Computed values

Q: What does r²SCAN give for the (210) surface of MoSi (Pm-3m)?
A: The work function φ is 4.26 eV.